AlSc2FeCoO7 (space group P63mc) by r²SCAN+U => enthalpy of formation -2.89 eV/atom
ZrRhGaO5 (space group Pbam) by r²SCAN+U => enthalpy of formation -2.28 eV/atom
ScAs3Se6 (space group P2/m) by r²SCAN+rVV10 => enthalpy of formation -0.58 eV/atom
MoHf3As6 (space group P21/m) by r²SCAN+rVV10 => enthalpy of formation -0.71 eV/atom